Simulation summary

Within DFT (r2SCAN), iron diffusion by exchange with a vacancy in orthorhombic nickel silicide NiSi (space group No. 62) (Ni-site species + V_Ni pair, cell setting b < a < c, chemical-potential range cut off by elemental precipitation or spontaneous vacancies, stability against other compounds not imposed) (remark: this method missed its lab check; an upper bound; diffusion in real samples may be far faster) is found to have an activation energy of diffusion with equilibrium vacancies (Ni-rich) of 4.50 eV and an activation energy of diffusion with equilibrium vacancies (Si-rich) of 3.55 eV.
Within PBEsol on r²SCAN geometries, Co migration by the vacancy mechanism in HfN (space group Fm-3m) (on N's site, paired with a vacancy of N, rich limits set by the pure elements or spontaneous vacancies, ignoring other compounds) (remark: the same calculation in r2SCAN missed its lab check; diffusion in real samples may be far faster) is found to have an activation energy of diffusion with equilibrium vacancies (Hf-rich) of 2.84 eV and an activation energy of diffusion with equilibrium vacancies (N-rich) of 4.74 eV.
Within PBEsol on r²SCAN geometries, Ni migration by the vacancy mechanism in TiC (space group Fm-3m) (on C's site, paired with a vacancy of C, rich limits set by the pure elements or spontaneous vacancies, ignoring other compounds) (remark: the same calculation in r2SCAN missed its lab check; diffusion in real samples may be far faster) is found to have an activation energy of diffusion with equilibrium vacancies (Ti-rich) of 2.08 eV and an activation energy of diffusion with equilibrium vacancies (C-rich) of 2.75 eV.
Silicon diffusion by exchange with a vacancy in hexagonal tungsten carbide WC (space group No. 187) (W-substitutional, in a pair with V_W, rich limits at Δμ$_{i}$ = 0 or zero vacancy formation energy, whichever is reached first, without other compounds) was studied in DFT (r2SCAN) (remark: this method missed its lab check; diffusion in real samples may be far faster), where its activation energy of diffusion with equilibrium vacancies (W-rich) equals 9.00 eV and its activation energy of diffusion with equilibrium vacancies (C-rich) equals 8.54 eV.